compound; space group; method; ΔHf [eV atom⁻¹]
Pt5Cu6Zn; Immm, #71; r²SCAN; -0.22
Ac(SO4)F; C2/m, #12; r²SCAN; -2.75
TiV2Al4; I4/mmm, #139; r²SCAN; -0.33
CuHf2F11; C2/c; r²SCAN; -3.31
GaSnO2; R-3m; r²SCAN; -1.52
Ba2InBi4; I4/mmm, #139; r2SCAN+rVV10; -0.61
BaLa2IrO6(O2); P2/m, #10; r²SCAN; -2.37
HgMnBr3; C2/m, #12; r2SCAN+U+rVV10; -0.93
Ag2CuO2; Immm, #71; r²SCAN; -0.36
Mn3PtO8; R-3m, #166; r2SCAN+U+rVV10; -1.47
Ba3GaS4Br; Pnma, #62; r2SCAN+rVV10; -2.13
Ag5Co3F12; P-62m, #189; r2SCAN+U; -1.73